- monoclinic ordered Zr0.5Ti0.5Se2 [P2/m, No. 10], -2% uniaxial strain along [010]: rVV10 first-shell Se bond distance (max.) 2.707 angstrom, mean transverse normal strain 0.487 %
- orthorhombic Cd3PbSe3Te [Pmm2, No. 25], -3% biaxial strain in the (010) plane: r2SCAN first-shell Se bond distance (max.) 2.989 angstrom, out-of-plane strain ε⊥ for the (010) orientation 3.919 %
- Cu2CdSiSe4 [Pmn21], +3% uniaxial strain along [010]: HSE06 first-shell Se bond distance (max.) 2.684 angstrom, mean transverse normal strain -0.859 %
- orthorhombic ordered Mg0.75Zn0.25Se [Amm2, No. 38], +1% biaxial strain in the (010) plane: r2SCAN first-shell Se bond distance (max.) 2.624 angstrom, out-of-plane strain ε⊥ for the (010) orientation -1.044 %
- monoclinic Cs4Cu4SeTe3 [Cm, No. 8], -4.5% uniaxial strain along [100]: r2SCAN first-shell Se bond distance (max.) 2.270 angstrom, mean transverse normal strain 1.402 %
- Zr3S3Se2Te [Cm], -0.75% biaxial strain in the (001) plane: r2SCAN+D3(BJ) first-shell Se bond distance (max.) 2.710 angstrom, out-of-plane strain ε⊥ for the (001) orientation 0.360 %
- orthorhombic Mg3SSe2 [Immm, No. 71], -1% biaxial strain in the (001) plane: r2SCAN first-shell Se bond distance (max.) 2.747 angstrom, out-of-plane strain ε⊥ for the (001) orientation 0.552 %
- VSeBr [P21/m], at 6 GPa: HSE06+D3 first-shell Se bond distance (max.) 2.463 angstrom, relative volume change -14.34 %
- orthorhombic Au4Fr4SSe3 [Imm2, No. 44], at 1.5 GPa: r2SCAN first-shell Se bond distance (max.) 2.432 angstrom, relative volume change -8.100 %
- orthorhombic Pb4S3Se2Sn [Imm2, No. 44], -2% biaxial strain in the (100) plane: r2SCAN first-shell Se bond distance (max.) 3.081 angstrom, out-of-plane strain ε⊥ for the (100) orientation 1.533 %
- monoclinic ordered As2Se1.5Te1.5 [Cm, No. 8], -3% biaxial strain in the (100) plane: r2SCAN+D3(BJ) first-shell Se bond distance (max.) 2.912 angstrom, out-of-plane strain ε⊥ for the (100) orientation 2.644 %
- orthorhombic BaCuSe3Y [Cmcm, No. 63], -3% biaxial strain in the (001) plane: r2SCAN first-shell Se bond distance (max.) 2.847 angstrom, out-of-plane strain ε⊥ for the (001) orientation 1.557 %
- monoclinic Al2Se5 [C2/m, No. 12], -1% uniaxial strain along [010]: r2SCAN+D3(BJ) first-shell Se bond distance (max.) 2.663 angstrom, mean transverse normal strain 0.255 %
- orthorhombic Cd5Hg2S6Se [Imm2, No. 44], +1% uniaxial strain along [100]: HSE06 first-shell Se bond distance (max.) 2.654 angstrom, mean transverse normal strain -0.356 %
- InAlSe3 [C2/m], at 3 GPa: r2SCAN+D3(BJ) first-shell Se bond distance (max.) 2.769 angstrom, relative volume change -8.065 %
- orthorhombic Cs2Se3Ti [Cmcm, No. 63], +1% biaxial strain in the (010) plane: HSE06 first-shell Se bond distance (max.) 2.534 angstrom, out-of-plane strain ε⊥ for the (010) orientation -0.736 %
- monoclinic AgNaSe4Y2 [P2/m, No. 10], -2% uniaxial strain along [010]: HSE06 first-shell Se bond distance (max.) 3.009 angstrom, mean transverse normal strain 0.599 %
- PdTeSe [P21/c], -0.8% uniaxial strain along [010]: r2SCAN+rVV10 first-shell Se bond distance (max.) 3.000 angstrom, mean transverse normal strain 0.579 %
- LaAuSe2 [C2/m], -2% biaxial strain in the (001) plane: r2SCAN first-shell Se bond distance (max.) 2.418 angstrom, out-of-plane strain ε⊥ for the (001) orientation 1.996 %
- triclinic Cu2S3SeSiSr [P1, No. 1], +1.6% biaxial strain in the (001) plane: r2SCAN first-shell Se bond distance (max.) 2.378 angstrom, out-of-plane strain ε⊥ for the (001) orientation -1.313 %
- orthorhombic BaBrSe [Immm, No. 71]: r2SCAN first-shell Se bond distance (max.) 2.403 angstrom
- Hf2TiSe3S3 [P1], at 4.5 GPa: r2SCAN+D3(BJ) first-shell Se bond distance (max.) 2.637 angstrom, relative volume change -9.287 %
- monoclinic Cd6SeTe5 [Cm, No. 8], +2.25% biaxial strain in the (010) plane: HSE06 first-shell Se bond distance (max.) 2.737 angstrom, out-of-plane strain ε⊥ for the (010) orientation -1.977 %
- MgCu2SiSeTe3 [Cm], +2.25% biaxial strain in the (001) plane: HSE06 first-shell Se bond distance (max.) 2.653 angstrom, out-of-plane strain ε⊥ for the (001) orientation -2.825 %